According to r2SCAN+rVV10, the removal of one surface atom as H2O(g) on fluorinated monoclinic HfO2(-111) (restructured, F-bearing) after a surface uptake of 4.6 HF nm⁻² (simulation cell with a 1.31 nm² cross-section parallel to the surface) (remark: not checked against measurements; a rebuilt layer, which a real surface needn't reach; an upper bound) has a lowest-energy removal cost among the sites examined, any ligands taken off the surface of 1.33 eV.
At the PBEsol ΔSCF on r2SCAN+rVV10 geometries level, a surface N atom (bonded to 2 Si, and to 2 B of the adsorbate; 0.1 Å below the adsorbate-free surface's top heavy atom) beside reacted B2H6 (split into B2H5 (on N and Si) and H (on Si)) on clean β-Si3N4(0001) slab (areal coverage of 0.67 per square nanometer) (remark: its lab check passed, but had no case like this; the surface is metastable, as it has a lower form; other products may be lower) shows an EB(N 1s) (adsorbate-free surface E_vac = 0, calibrated to one experimental line) of 404.93 eV and a N 1s binding energy shift relative to the substrate peak of 2.11 eV.
At the r2SCAN+rVV10 level, the band of the Si-O stretch of OH bonded to Si (3 modes per cell) at the reacting site before the step O-H* + Si(nPr)(OMe)3 → O-Si(nPr)(OMe)2* + MeOH on OH-terminated amorphous SiO2 (4.1 OH nm⁻²) (cell covering 1.5 square nanometres) (remark: one small patch, and a learned potential made the glass) shows an average interatomic distance in the bonds that stretch of 1.627 Å and a Cartesian IFC between the bonded atoms in the bond direction of 26.8 eV/Å².
According to PBEsol on r2SCAN geometries, the oxygen recoil atom in IGZO (layered, Ga/Zn-ordered structure, axes b < a < c, bonded to 3 In and 1 Zn, 182-atom cell at 0 K, kicked about 3° off [001], 60° from pointing at a bonded neighbour, on a line that passes 1.7 Å from the Zn atom 4.1 Å ahead, one trajectory after a recoil of 14.3 eV) (remark: not checked against measurements) has an excess energy of the relaxed damaged cell over the undamaged cell of 5.50 eV.
At the DFT-LDA level, monoclinic (P21/c) Hf0.5Zr0.5O2 with Sr on 6.25% of the cation sites and Ta on 12.5% of the cation sites (stress-free, one quasi-random Hf13Zr13Ta4Sr2O64 cell) (remark: not checked against measurements) shows a minimum pseudocubic lattice parameter of 5.084 Å, a pseudocubic lattice parameter bpc, with apc ≤ bpc ≤ cpc of 5.172 Å and a long-axis lattice parameter of the pseudocubic cell of 5.227 Å.
According to r2SCAN with semicore states, an O atom (bonded to 1 In and 2 Ga at 1.81 to 2.16 Å) in a-InGaZnO (In:Ga:Zn = 2:1:3) (defect-free, melt-quenched sample 4) (remark: such values missed their lab check; a learned potential made the glass) has a NQCC C_Q for ¹⁷O of 4.53 MHz.
At the HSE level, a complex of one nitrogen vacancy and 2 fluorine atoms near the interface of Al2O3 on GaN(0001) (interface 2 (Al2O3 on N-polar GaN(000-1)), 0.9 Å into the GaN) (remark: one site in one model; its depth differs with its charge) shows a total spin moment in charge state +1 of 0.00 Bohr magnetons.
At the rev-vdW-DF2 level, C2H4 adsorbed on the Rh(100) surface (remark: this method missed its lab check on binding energies) shows a Gibbs adsorption energy within the harmonic approximation at 200 °C and 10 Pa of -0.27 eV, a Gibbs adsorption energy within the harmonic approximation at 300 °C and 10 Pa of -0.03 eV and a Gibbs adsorption energy within the harmonic approximation at 400 °C and 10 Pa of 0.20 eV.
According to RPBE//rev-vdW-DF2, the step cyclo[C(CH3)(SiI3)CHCHCHCH]* → cyclo[C(CH3)(SiI2)CHCHCHCH]* + I* on silicon-terminated HfSi(210) (axes b < c < a) (remark: an adsorbate has partly split; the barrier may be too low, as DFT didn't follow the whole path; it probably has a faster way to split; the top lies below the separated reactants or products) has an Ea from the adsorbed reactant of -0.04 eV.
At the RPBE//r2SCAN+rVV10 level, the etch step *AlF + *O + HF(g) + H2O(g) → *AlF-F + *O-H + H2O(g), where F is shared with Al (HF splitting its H-F bond over AlF and O, with H2O as the proton's relay) on α-Al2O3(1-102) fluorinated to 8.2 terminal F and 8.2 bridging F per nm² (at a site with one Al that starts bonded to O at 1.83, O at 1.85, O at 1.88, O at 1.94, O at 2.00 and F at 1.93 Å, 1.22 nm² cell) (remark: not checked against measurements; a barrierless path may exist; a better way to the gas may need less; a higher saddle may lie on the way; no saddle was found; other bonds change too; the surface is metastable, as it has a lower form) shows a reaction barrier relative to the initial structure of the pathway of 2.89 eV.
At the HSE level, a Cd-on-Ge substitution (Cd_Ge) in argutite (germania) (charge -1, spin 1/2, about D2h symmetry, nucleus: Ge with 6 O at 1.87 to 1.91 Å, 5.76 Å from the atom with the most spin, mean of 2 alike) (remark: the isotropic part lacks core polarization) shows an isotropic component of the germanium-73 hyperfine tensor of 1.18 MHz and an anisotropic ⁷³Ge hyperfine coupling constant b (A∥ = a + 2b) of -0.02 MHz.
According to r²SCAN, an O atom (bonded to 3 In; to 4 In without the defect; 2.52 Å from the defect) at an O vacancy (charge +2; the missing O was bonded to 3 In; nearest metals In at 2.1 Å, In at 2.2 Å, In at 2.5 Å, In at 3.4 Å and In at 3.8 Å) in non-crystalline In2O3 (remark: such values missed their lab check; a learned potential made the glass) has a NQCC C_Q for ¹⁷O of 4.26 MHz and a ηQ of 0.35.
At the HSE06 on r2SCAN geometries level, an O atom (bonded to 2 Ga and 1 Zn; 3.57 Å from the defect) at an O vacancy (charge 0; the missing O was bonded to 2 Ga and 1 Zn; nearest metals Ga at 1.0 Å, Ga at 2.0 Å, Zn at 2.4 Å, Zn at 3.1 Å and Zn at 3.6 Å) in a-InGaZnO (In:Ga:Zn = 1:3:6) (remark: such values missed their lab check; a learned potential made the glass) shows a NQCC C_Q for ¹⁷O of 5.02 MHz.
At the DD-PBE0 on HSE06 geometries level, a F–F defect pair (F_O–F_O) in rutile titania in P42/mnm (charge +1, spin 1/2, about C1 symmetry, nucleus: Ti with 6 O at 2.01 to 2.04 Å, with the most spin) (remark: this charge is never the stable one) shows an atomic spin population (Voronoi partitioning) of 0.583 electrons.
According to DD-r2SCAN, a Hf–vacancy defect pair (Hf_Al–V_N) in wurtzite aluminum nitride in P63mc (lowest formation energy configuration for each q) (remark: not checked against measurements) has a lowest principal elastic dipole moment at charge 0 (positive sign: defect expands the lattice) of 4.3 eV, a second-largest principal component of the elastic dipole tensor for charge state 0 (positive if the defect expands the lattice) of 7.8 eV and a maximum eigenvalue of the elastic dipole tensor Pij for q = 0 (positive = expansive) of 12.7 eV.
According to DD-r2SCAN, C on Si's site next to a vacancy of Si in 4H-SiC in P63mc (in its lowest form at each charge) (remark: the spin is unsure; not checked against measurements) has an Ω_rel at q = 0 of -6.4 Å^3, a slope of the defect formation energy versus biaxial strain in the (001) plane (tensile positive) for charge state 0 of 178 meV/%, a strain derivative of the defect formation energy for uniaxial stress along [100] (tensile strain positive), charge state 0, minimum over defect orientations of 53 meV/% and a maximum ∂E_form/∂ε over orientations, uniaxial tension along [100] with lateral relaxation, charge state 0 of 80 meV/%.